Computed values

compound  space group  case  functional  remark  result
bulk AlSb (F-43m) in which 3.12% of the antimony sites are occupied by silicon (impurity density 5.4×10²⁰ cm⁻³)  -  periodically repeated neutral impurity, at the pure host's r2SCAN+rVV10 lattice constants, SOC not included  TASK on r2SCAN geometries  the same calculation in HSE06 missed its lab check  optical effective mass (undoped host with as many holes in rigid bands) 0.409 m_e; unscreened plasma energy (undoped host with as many holes in rigid bands) 1.34 eV
hydroxylated wurtzite ZnO(0001), with 5.6 bridging OH per nm²  -  surface Zn atom (bonded to 4 O; 1.3 Å below the adsorbate-free surface's top heavy atom) beside intact adsorbed H2S, coverage 0.92 per nm²  PBEsol ΔSCF on r2SCAN+rVV10 geometries  its lab check passed, but had no case like this; the slab has an unscreened polarization field; the slab's own field lowers the top's lines by roughly 0.2 eV against the substrate's; at best metastable, as a reacted form is lower; a bond of the surface opens  core-level Zn 2p3/2 binding-energy shift (relative to the substrate's own line) 0.56 eV
bare In0.5Ga0.5As(110)  -  surface As atom (bonded to Ga and As, and to Cl of the adsorbate; 0.1 Å above the adsorbate-free surface's top heavy atom) beside reacted ClF3 (split into Cl (on As and In), F (on Ga), F (on In) and F (on Ga and In)), coverage 0.69 per nm²  HSE06 ΔSCF on r2SCAN+rVV10 geometries  its lab check passed, but had no case like this; the alloy is an ordered stand-in; other products may be lower; less sure, as electrons probably drifted into a level that the hole pulls down  core-level As 3d5/2 binding-energy shift (relative to the substrate's own line) 1.58 eV
wurtzite GaN  P63mc  Fe on Ga's site next to Si on Ga's site, charge +1, spin 5/2, about C1 symmetry, nucleus: N with 3 Ga at 1.94 to 1.96 Å and 1 Fe at 1.96 Å, 1.96 Å from the atom with the most spin  DD-PBE0 on HSE06 geometries  -  isotropic ¹⁴N hyperfine coupling a 5.06 MHz; axial ¹⁴N hyperfine coupling b (A∥ = a + 2b) 1.02 MHz; quadrupole coupling eQVzz/h of ¹⁴N -0.72 MHz; net spin on the atom (in its Voronoi cell) 0.185 electrons
amorphous indium gallium zinc oxide with an atomic ratio of In:Ga:Zn = 1:4:1  -  O atom (bonded to 1 In and 2 Ga; 3.48 Å from the defect) at interstitial H (charge -1; as a hydroxyl; nearest metals Ga at 2.3 Å, Ga at 2.4 Å, Ga at 2.6 Å, Ga at 2.7 Å and Ga at 2.8 Å)  r2SCAN meta-GGA  not checked against measurements; a learned potential made the glass; metals trap two of the electrons, and in HSE06 such forms are almost never as stable as charge +1; includes a lasting rearrangement of the glass; without the cell's charged background, about 0.2 eV higher per unit of positive charge; with the core hole its sign may differ  initial-state O 1s binding-energy shift (relative to its element's mean in the defect-free film) 0.23 eV; initial-state O 1s binding-energy shift (relative to the same atom without the defect) 0.03 eV
ZB GaAs  -  Ti interstitial, charge +1, spin 3/2, about Td symmetry, nucleus: As with 4 Ga at 2.39 to 2.46 Å, 5.02 Å from the atom with the most spin, mean of 4 alike  r2SCAN on HSE06 geometries  -  quadrupole coupling eQVzz/h of ⁷⁵As 35.4 MHz; net spin on the atom (in its Voronoi cell) -0.004 electrons
amorphous Ga-Zn oxide (Ga:Zn = 2:1)  -  Ga atom (neighbours O at 1.84, 1.90 and 1.94 Å; H at 1.56 Å; nearest metal Ga at 2.98 Å; 1.56 Å from the defect) at an O vacancy holding one H (charge +1; as H on metal; the missing O was bonded to 3 Ga; nearest metals Ga at 1.6 Å, Ga at 2.7 Å, Ga at 3.2 Å, Ga at 3.4 Å and Zn at 3.4 Å)  HSE06 ΔSCF on r2SCAN geometries  not checked against measurements; a learned potential made the glass; without the cell's charged background, about 0.2 eV higher per unit of positive charge  core-level Ga 2p binding-energy shift (relative to its element's mean in the defect-free film) -0.10 eV
amorphous In-Ga-Zn oxide (In:Ga:Zn = 2:1:2)  -  O atom (bonded to 1 In, 1 Ga and 1 Zn; 3.24 Å from the defect) at interstitial H (charge -1; as H on metal; nearest metals Zn at 1.7 Å, Ga at 2.0 Å, Zn at 2.0 Å, Ga at 3.1 Å and Zn at 3.2 Å)  r2SCAN meta-GGA  not checked against measurements; a learned potential made the glass; usually not the lowest form at this charge; without the cell's charged background, about 0.2 eV higher per unit of positive charge; with the core hole its sign may differ  initial-state O 1s binding-energy shift (relative to its element's mean in the defect-free film) -0.23 eV; initial-state O 1s binding-energy shift (relative to the same atom without the defect) 0.16 eV
dissociation step Mo(PF3)6(ad) → Mo(PF3)5(ad) + PF3(ad) on β-Mo2N(001) with mixed Mo/N termination  -  -  optB88-vdW//rev-vdW-DF2  this method puts whole depositions too far uphill  reaction energy (each species adsorbed separately) -2.41 eV
O vacancy with added 2 F near the interface of HfO2/SiO2 on Si(001) (model 2)  -  at a depth of 0.0 Å in Si, measured from interface 1 between its upper (001) face and SiO2  r2SCAN meta-GGA  one site in one model; one charge is only metastable; the same calculation in HSE06 missed its lab check  transition level above valence band of Si (+2/0) -0.42 eV; transition level above valence band of Si (+1/0) -0.96 eV
amorphous indium gallium zinc oxide with an atomic ratio of In:Ga:Zn = 2:1:3  -  O atom (bonded to 1 In and 4 Zn at 1.97 to 2.31 Å), no defects, quench #3  r2SCAN with semicore states  such values missed their lab check; a learned potential made the glass  quadrupole coupling C_Q of ¹⁷O -1.73 MHz
near-interface V_Ga for SiO2 on polar-face GaN  -  5.9 Å inside GaN from its Ga-polar (0001) interface with SiO2 (interface 1), bonded to 4 N  HISS  one site in one model; a broken-symmetry spin state; the same calculation in HSE06 missed its lab check  effective correlation energy U (charge 0) 0.32 eV
(101) surface of α-cristobalite SiO2 with 4.9 Q³ silanols/nm²  -  band of the bend of OH bonded to Si (mixed with the Si-O stretch of OH bonded to Si; motion of the slab's own bonds; the lower in wavenumber of 2 such; 4 modes per cell) at the reacting site before the step O-MoOCl3* + NH3 → O-MoOCl2(NH2)* + HCl (earlier: MoOCl4 binds at O-H and loses Cl as HCl), cell area 1.6 nm²  r2SCAN+rVV10  not checked against measurements  infrared intensity (per cell, field normal to the surface) 200 km/mol
Ge(100)-(2×1) with coadsorbed OH and H (one pair per dimer, all OH along one edge of the dimer row)  -  band of the Ge-O stretch of OH bonded to Ge (3 modes per cell) at the reacting site after the step O-H* + SiMe3(NMe2) → O-SiMe3* + HNMe2, cell area 1.3 nm²  rev-vdW-DF2  the product may have lower forms  mean length of the stretching bonds 1.830 Å
ligand-exchange pathway from TaF5 + BBr3 to TaBrF4 + BBr2F in the gas phase  -  -  ωB97M-V//ωB97X-D3(BJ)  not checked against measurements  reaction enthalpy at 298 K -35.6 kJ/mol; Gibbs energy of reaction at 100 °C and 1 bar -41.7 kJ/mol; Gibbs energy of reaction at 200 °C and 1 bar -43.1 kJ/mol; Gibbs energy of reaction at 300 °C and 1 bar -44.5 kJ/mol; Gibbs energy of reaction at 400 °C and 1 bar -45.9 kJ/mol
short-circuited TaC(111)/Ga0.67Sc0.33N(0001)/TaC(111) capacitor with a wurtzite film and C-terminated electrodes  -  ordered-alloy slab of 8 cation planes, minority cations forming zigzag chains, NaCl-structure TaC strained to fit the slab, abrupt single-domain approximation, interface where the polarization points out of the slab  r2SCAN+rVV10  not checked against measurements  areal density of contacts from the film's Sc to the electrode's Ta 10.6 per nm²; shortest length of contacts from the film's Sc to the electrode's Ta 3.63 Å; mean length of contacts from the film's Sc to the electrode's Ta 3.64 Å
amorphous indium gallium zinc oxide with an atomic ratio of In:Ga:Zn = 1:1:4  -  O atom (bonded to 1 In and 2 Zn; 2.88 Å from the defect) at an O vacancy holding one H (charge -1; as H on metal; the missing O was bonded to 1 Ga and 2 Zn; nearest metals Zn at 1.4 Å, Ga at 1.8 Å, Zn at 2.0 Å, Zn at 3.4 Å and In at 3.6 Å)  r2SCAN meta-GGA  not checked against measurements; a learned potential made the glass; it may ionize in a larger cell; metals trap two of the electrons, and in HSE06 such forms are almost never as stable as charge +1; without the cell's charged background, about 0.2 eV higher per unit of positive charge; with the core hole its sign may differ  initial-state O 1s binding-energy shift (relative to its element's mean in the defect-free film) -0.80 eV; initial-state O 1s binding-energy shift (relative to the same atom without the defect) -0.16 eV
ordered Ga0.75Al0.25P  P-43m  Pd interstitial, chemically ordered alloy  r2SCAN with HSE06 band edges  a lower state may be missing; a further charge may be stable; a charge may not be stable  highest stable charge 1 e; lowest stable charge 0.00 e
silicon substituting for aluminum near the interface of amorphous Al2O3 on amorphous SiO2  -  a-Al2O3 side, 4.9 Å from interface 2, site with 5 O nearest neighbors  HSE06 hybrid DFT  one site in one model; a metastable level; the glass itself may hold the carrier; involves a charge at which the stack's own anions bond to each other; this method missed its lab check  transition level above valence band of amorphous Al2O3 (+3/+2) 0.43 eV; transition level below conduction band of amorphous Al2O3 (+3/+2) 5.01 eV; transition level above valence band of amorphous SiO2 (+3/+2) 0.92 eV; transition level below conduction band of amorphous SiO2 (+3/+2) 6.55 eV
free-standing (100) slab of tetragonal (P42/nmc) Hf0.5Zr0.5O2 with 8 cation layers  -  indices in the a, b, c = 3.6, 3.6, 5.2 Å setting, Hf/Zr alternating plane by plane, after adsorption of 3 HF per side per 37 Å² cell  PBEsol on r2SCAN+rVV10 geometries  not checked against measurements; the bare film is only metastable; it may have no barrier to the lower form; only metastable  energy change from the bare film (per HF taken up, negative if favorable) -1.847 eV
pristine TiN(100)  -  ordered monolayer of the carboxylic acid C12H22O2 (R-COOH → RCOO* + ½ H2, R = undec-10-enyl)  rev-vdW-DF2  not checked against measurements; a small difference, which magnifies errors  reaction energy per added molecule (on going from 3.20 to 3.74 per nm², negative if favourable) -3.9 eV; reaction energy per added molecule (on going from 3.74 to 4.48 per nm², negative if favourable) -3.2 eV
amorphous indium gallium zinc oxide with an atomic ratio of In:Ga:Zn = 1:2:1  -  O atom (bonded to 1 In, 1 Ga and 1 Zn; 3.25 Å from the defect) at interstitial H (charge -1; as a hydroxyl; nearest metals Ga at 2.3 Å, Ga at 2.4 Å, In at 2.5 Å, Ga at 2.6 Å and In at 2.9 Å)  LAK on r2SCAN geometries  such values missed their lab check; a learned potential made the glass; metals trap two of the electrons, and in HSE06 such forms are almost never as stable as charge +1; includes a lasting rearrangement of the glass; the sign means little, as η is near 1  quadrupole coupling C_Q of ¹⁷O -4.19 MHz
gas-phase addition reaction of MoOCl3 with Si2H6 giving Mo(SiH3O)(SiH3)Cl3  -  -  ωB97M-V//ωB97X-D3(BJ) (ωB97X-V for some structures)  not checked against measurements  activation enthalpy at 298 K (from separated reactants, doublet path) 68.6 kJ/mol
beta-Ga2O3  C2/m  Ti on Ga's site next to interstitial O, charge 0, spin 1/2, on the Ga site with 6 O at a mean 2.00 Å, about C1 symmetry, nucleus: Ga with 5 O at 1.85 to 2.01 Å, 2.01 Å from the atom with the most spin  DD-PBE0 on HSE06 geometries  this charge is never the stable one; the isotropic part lacks core polarization  isotropic ⁶⁹Ga hyperfine coupling a -101 MHz; axial ⁶⁹Ga hyperfine coupling b (A∥ = a + 2b) -2.91 MHz
3C-SiC  -  Mg dopant on a C site, 1×10²⁰ cm⁻³ neutral defects, magnesium relaxed off-site into a vacancy–interstitial-like configuration  HSE06 (partly with r2SCAN force constants) + T-matrix and Boltzmann transport  the same calculation in r2SCAN missed its lab check; may not be converged in the phonon mesh; from a small supercell, whose images affect the defect strongly  reduction of the lattice thermal conductivity at 300 K 66 %; added thermal resistivity at 300 K 3.5 m K/kW
Cu-Al compound Cu2Al3  P-3m1  anti-site disordering, LRO parameter 0.00, ordered = 1, random = 0  DFT (PBEsol)  the lattice partly rebuilt itself on relaxing; a cell changed shape, which a film might not allow; not fully relaxed  typical distance from Cu to the nearest Cu 2.50 Å; typical distance from Cu to the nearest Al 2.45 Å; typical distance from Al to the nearest Al 2.66 Å
the intermediate in the aqueous cleavage of the Si-N bond of Si(OPO(OH)2)(OH)2-NHSiH3 (a cluster model of nitride in phosphoric acid) by H3PO4 with H3O⁺  -  3 further explicit waters, etchant at 1 mol/L, its parts already together, associative path; at this point: adduct  B3LYP-D4/C-PCM  -  Si-N distance (bond to the leaving group) 1.973 Å
amorphous InGaO_x (In/Ga = 1/1)  -  O atom (bonded to 3 In; 3.85 Å from the defect) at interstitial H (charge -1; as H on metal; nearest metals Ga at 1.7 Å, In at 1.8 Å, Ga at 2.7 Å, In at 3.1 Å and Ga at 3.3 Å)  r2SCAN meta-GGA  not checked against measurements; a learned potential made the glass; usually not the lowest form at this charge; includes a lasting rearrangement of the glass; without the cell's charged background, about 0.2 eV higher per unit of positive charge; with the core hole its sign may differ  initial-state O 1s binding-energy shift (relative to its element's mean in the defect-free film) -0.29 eV; initial-state O 1s binding-energy shift (relative to the same atom without the defect) -0.01 eV
InGaZnO4 with an amorphous structure  -  reaction Zn-O + NH3 → Zn-NH2 + H-O of one molecule with one Zn-O bond, one typical bond of length 1.97 Å, attacked Zn linked to 5 O, leaving O linked to 1 Ga, 1 Zn and 1 In making 99° and 126° with the bond  r2SCAN on r2SCAN+rVV10 geometries  the same calculation in r2SCAN+rVV10 missed its lab check on reaction energies; a learned potential made the glass; other bonds change too; the search is unsure in glasses with a metal; the attacked bond doesn't fully break  reaction energy (from the free gas and the empty glass, negative if favourable) 1.71 eV
reaction Ru(PhEt)(chd)* → Ru(cyclo[C(CH2CH2)CHCHCHCHCH])(chd)* + H* on Ru(10-15) precovered with 5.9 O per nm²  -  1.69 nm² cell, PhEt: ethylbenzene, chd: 1,3-cyclohexadiene  harmonic transition-state theory on rev-vdW-DF2  this method missed its lab check on clean surfaces' barriers; the layer rearranges into a higher form than its reference, and a lower one may exist; the search may have missed a lower arrangement of the layer; may be too fast, as any rise to the separated fragments isn't counted  log10 of the reaction probability per collision from the gas (300 °C, if the layer doesn't block it) 0.0
amorphous In-Ga oxide (In:Ga = 1:2)  -  O atom (neighbours In at 2.05 Å (which has 6 O), In at 2.19 Å (5 O), In at 2.21 Å (6 O); 3.93 Å from the defect) at an O vacancy holding one H (charge -1; as H on metal; the missing O was bonded to 1 In and 2 Ga; nearest metals Ga at 1.7 Å, Ga at 1.9 Å, In at 2.2 Å, In at 3.2 Å and Ga at 3.5 Å)  LAK ΔSCF on r2SCAN geometries  not checked against measurements; a learned potential made the glass; the structure isn't a minimum in HSE06; metals trap two of the electrons, and in HSE06 such forms are almost never as stable as charge +1; without the cell's charged background, about 0.2 eV higher per unit of positive charge  core-level O 1s binding-energy shift (relative to its element's mean in the defect-free film) -1.12 eV
nitrogen substituting for oxygen near the interface of amorphous Al2O3 on amorphous InGaZnO4  -  2.5 Å into the a-InGaZnO4 from interface 1  HSE06 hybrid DFT  one site in one model; shallow levels aren't counted; includes a wider rearrangement of the stack; a more oxidized form may be more stable  stable charge with the Fermi level at the VBM of amorphous InGaZnO4 5 e